Calculated properties

Crystal & Space group & System & Functional & Remark & Energy of formation [eV per atom] \\
\hline
LaAu4 & I4/mmm & - & PBEsol & - & -0.55 \\
Y5Sc3P8 & R-3m & - & PET-OMAD-S (machine-learned potential) & - & -1.61 \\
Ca2VIr3 & P63/mmc & - & HSE06 & doubtful: it includes the strain energy of another functional's geometry & -0.48 \\
CaCoGa4 & Cmcm & - & HSE06 & - & -0.26 \\
SnGeSe3 & P2_1/c & nanosheet, layer number N = 1 & r2SCAN+rVV10 & - & -0.28 \\
PbRuTeO6 & P312 & - & PBEsol & - & -1.10 \\
Lu4In2C3At6 & C2/m & - & r2SCAN+D3(BJ) & - & -0.69 \\
ordered AgInTe0.75Se1.25 & P1 & - & r²SCAN & - & -0.46 \\
RuCuZn2 & R-3m & - & HSE06 & doubtful: it includes the strain energy of another functional's geometry & 0.00 \\
AgC2S2O6F6 & P-1 & nanosheet, layer number N = 1 & rVV10 & - & -1.28 \\
CaPdBN & P4/nmm & - & LDA & doubtful: it includes the strain energy of another functional's geometry & -1.11 \\
Sb6TeO12 & R-3 & - & rev-vdW-DF2 & - & -1.38 \\